Simulation summary

Formula, Space group, System, Method, Remark, Result
gaseous Mo(CO)3, -, name: tricarbonylmolybdenum, ωB97M-V//ωB97X-D3(BJ), -, vertical ionisation energy (VIE) 8.07 eV
β-Si3N4(0001) with 6.0 NH2/nm² and 6.0 NH/nm², -, "band of the umbrella of CH3 bonded to O (3 modes per cell) at the reacting site after the step N-H* + Hf(OMe)4 → N-Hf(OMe)3* + MeOH, cell area 1.5 nm²", rev-vdW-DF2, not checked against measurements; the product may have lower forms, out-of-plane IR intensity per cell 2.2 km/mol
wet chemical oxidation of the Si-Si bond of Si(OH)3-SiH3 (Si cluster model) with aqueous HOCl, -, "3 extra explicit H2O, [etchant] = 1 M, multistep oxidation, not the lowest path found", r²SCAN-D4/SMD//B3LYP-D4, this method missed its lab check, activation free energy at 25 °C (largest rise from the reactants or any earlier minimum) 53.8 kJ/mol
ZrO2 in the polar orthorhombic Pca2_1 structure with Mo replacing 12.5% of the cations and 6.25% of the cation sites left empty for charge compensation, -, "no applied stress, random alloy modelled by one Zr26Mo4O64 SQS, single-domain, axis convention: 1 the longest axis, 3 parallel to P on the fluorite-referenced branch", r²SCAN+rVV10, not checked against measurements; functionals disagree widely, piezoelectric tensor element e33 -1.65 C/m²
amorphous In-Ga-Zn-O (In:Ga:Zn = 2:1:1), -, "In atom (bonded to 5 O; 3.87 Å from the defect) at interstitial H (charge -1; as H on metal; nearest metals Zn at 1.5 Å, Ga at 2.1 Å, In at 2.6 Å, In at 3.2 Å and Ga at 3.5 Å)", r2SCAN, "not checked against measurements; a learned potential made the glass; usually not the lowest form at this charge; without the cell's charged background, about 0.2 eV higher per unit of positive charge; with the core hole its sign may differ", initial-state In 1s core-level binding energy shift relative to the In average in the defect-free film -0.06 eV; initial-state In 1s core-level shift (CLS) from the same atom's binding energy in the pristine structure 0.06 eV
two-atom system of uncharged S and Te in free space, -, "lowest state identified, atoms colliding head-on, vs. initial relative kinetic energy", scalar-relativistic ωB97M-V, not checked against measurements; the basis may hold a barely bound electron too tightly, r_min at 3000 eV 0.3898 Å
"tetragonal P42/nmc phase of Hf0.5Zr0.5O2 with La (12.5% of cation sites) and Ge (6.25% of cation sites), charge-balanced by vacancies on 3.12% of the O sublattice", -, "fully relaxed, single Hf13Zr13La4Ge2O62 SQS", r²SCAN+rVV10, "not checked against measurements; the tetragonal cell is distorted, and is tetragonal only on average; the atoms moved further after the cell was relaxed, which leaves some stress", average high-frequency dielectric constant ε∞ 4.76
hydroxylated α-quartz SiO2(0001) (9.7 geminal silanols/nm²), -, "ordered monolayer of the silanetriol C2H8O3Si (O-H* + R-Si(OH)3 → O-Si(OH)2R* + H2O, R = ethyl)", rev-vdW-DF2, this kind of calculation missed its lab check; the silanes aren't cross-linked, "surface density that minimises the energy per molecule, of the two values 3.25 and 4.87 3.25 molecules/nm²"
bond scission in a free Ru(N2) molecule yielding Ru and N2, -, -, PBE0-D3(BJ)//ωB97X-D3(BJ), not checked against measurements; an atom's spin-orbit lowering may be too small, ΔE_diss(0 K) 0.69 eV
(10-10) facet of LaCl3, -, "reaction La(CH3COO)* + 2 Cl* → La vacancy + LaCl2(CH3COO)(g) at a top La atom (originally bonded to 8 Cl), 1.96 nm² surface cell", HSE06-D3(BJ)//r²SCAN+rVV10, not checked against measurements, E_des of the etch product 5.19 eV
amorphous indium-zinc oxide (1:5 In:Zn), -, "11 O atoms (those within 4 Å of the defect) at an O vacancy (charge +2; the missing O was bonded to 4 Zn; nearest metals Zn at 2.0 Å, Zn at 2.4 Å, Zn at 2.4 Å, Zn at 2.5 Å and Zn at 3.2 Å)", r2SCAN, "not checked against measurements; a learned potential made the glass; includes a lasting rearrangement of the glass; without the cell's charged background, about 0.2 eV higher per unit of positive charge", mean initial-state ΔEB(O 1s) relative to the same atoms with no defect 0.36 eV
gas-phase reaction Hf(nPr)(OMe)3 → Hf(OMe)3 + nPr, -, -, a collision-limit estimate on ωB97M-V//PBE0-D3(BJ), not checked against measurements, log10 of an upper bound on the high-pressure rate constant in s⁻¹ at 200 °C -12.3; log10 of an upper bound on the high-pressure rate constant in s⁻¹ at 300 °C -6.4; log10 of an upper bound on the high-pressure rate constant in s⁻¹ at 400 °C -2.2
non-crystalline InGaZnO4, -, "O atom (neighbours Ga at 1.93 Å (which has 4 O), Ga at 1.99 Å (5 O), Zn at 2.11 Å (5 O), In at 2.17 Å (3 O); 3.02 Å from the defect) at an O vacancy holding one H (charge 0; as H on metal; the missing O was bonded to 1 In and 3 Zn; nearest metals In at 1.6 Å, Zn at 2.2 Å, Zn at 2.3 Å, Zn at 3.0 Å and In at 3.2 Å)", LAK on r²SCAN geometries, a learned potential made the glass; it may ionize in a larger cell; this form is never the stable one in HSE06, s-projected atomic spin population (PAW sphere) 0.005 electrons; on-site p spin magnetisation within the PAW radius 0.042 electrons
gas-phase dissociative electron attachment e⁻ + AlCl2(NHMe) → AlCl(NHMe)⁻ + Cl, -, -, ωB97M-V//ωB97X-D3(BJ), not checked against measurements, 0 K thermochemical limit for the reaction 3.37 eV
Al3Hf, I4/mmm, "aluminum–hafnium divacancy, TiAl3 prototype, Pearson symbol tI8", r2SCAN, this method missed its lab check on diffusion in compounds; a lower path may exist, "activation energy for migration along [001] 2.43 eV; Ea of diffusion along [001], formation energy included, stoichiometric material at 300 °C 6.37 eV"
vacuum-separated HfO2 (001) slab containing 2 cation planes and constructed from the tetragonal structure (space group P42/nmc), -, "top and bottom surfaces each with 2 H2O added per 25 Å², Miller indices of the 3.6 × 3.6 × 5.2 Å cell", r²SCAN+rVV10, "not checked against measurements; the film left that phase as it relaxed, and what it became depends on the search", excess normal force per unit width per face along the 5.04 Å cell edge (positive in tension) -3.08 N/m; excess in-plane normal force per unit width per face perpendicular to the 5.04 Å cell edge (positive in tension) -1.52 N/m; per-face excess shear stress magnitude along the 5.04 Å cell vector 0.01 N/m
alpha-Al2O3, R-3c, "P on Al's site, in its lowest form at each charge", r2SCAN, not checked against measurements, "(−1/0) defect level above the top of the valence band 5.19 eV; pressure coefficient of ε(0/-1) − EV 19 meV/GPa; shift per unit pressure of the (0/-1) trap depth measured from the conduction band edge, EC − ET 30 meV/GPa"
copper (Cu), -, "C_{i} center, most stable configuration on the diffusion path", r2SCAN, the same calculation in PBEsol missed its lab check, relaxation volume 9.4 Å³
a-Ta2O5 with an OH site density of 4.7 sites/nm², -, "reaction [C4H9O3P]H* + MoCl5 → [C4H9O3P]MoCl4* + HCl at a full inhibitor layer of butylphosphonic acid (bound by BuPO3H2 + OH* → PC4H10O3* + H2O; 4.7 per nm²), less one molecule per cell,, 1.27 nm² supercell, gas pressure 10 Pa", transition-state theory on HSE06-D3(BJ)//r²SCAN+rVV10, "not checked against measurements; from a constrained structure, not a true saddle; one patch of a glass that a learned potential made; the products lie above the transition state; the reference layer relaxed to a lower form; the slab has a lower form; with estimated vibrations", "Arrhenius activation energy for reaction from the adsorbed state (400 °C) 0.55 eV; log10 k_fwd (k_fwd in s⁻¹, adsorbed reactant) at 400 °C 9.1; log10 of the reaction probability at 400 °C -0.1"
O at the coincidence interface of Mo(001) with TiN(001), -, "one solute atom per 0.79 nm², matched at 8:9 surface cells, rotated by 45°, TiN strained by -0.7% and -0.7%", r2SCAN, "not checked against measurements; an idealized interface, with no sites tried inside the TiN", "free-surface segregation energy from an interstitial site in bulk Mo (negative if bound), solute on the TiN fracture surface -2.50 eV"
polar Pca2₁ ZrO2 containing Ga on 6.25% of cation sites together with compensating O-site vacancies on 1.56% of O sites, -, "ε_biax = 0%, (111) film, one Zr30Ga2O63 SQS, monodomain, axes: 1 long, 3 along P (P = 0 in fluorite)", r²SCAN+rVV10, not checked against measurements, stiffness matrix element C44 71 GPa; stiffness matrix element C55 61 GPa; stiffness matrix element C66 98 GPa
amorphous In-Ga-Zn-O (In:Ga:Zn = 1:1:4), -, "O atom (bonded to 1 Ga and 3 Zn; 3.06 Å from the defect) at interstitial H (charge +1; as a hydroxyl; nearest metals Ga at 2.5 Å, Zn at 2.5 Å, Zn at 2.6 Å, Zn at 2.7 Å and In at 2.8 Å)", HSE06 on r²SCAN geometries, such values missed their lab check; a learned potential made the glass, C_Q (e²qQ/h) of ¹⁷O 2.62 MHz
a-HfO2/a-InGaZnO4 stack, -, added Al atom (bonded to 4 O at 1.74 to 1.82 Å; 6.4 Å into the amorphous InGaZnO4 from the interface) at Al on Ga's site with added H (charge +1; 6.1 Å into the amorphous InGaZnO4 from the interface) in a stack, HSE06 ΔSCF, atoms' shifts narrowly missed their lab check; one small model of the interface, "Al 2p binding energy relative to the valence band maximum of amorphous InGaZnO4, calibrated to one measured peak 72.16 eV"
bond scission in a free Ga(O2CH) molecule yielding Ga and O2CH, -, -, r²SCAN-D4//ωB97X-D3(BJ), not checked against measurements, ΔE_diss(0 K) 4.53 eV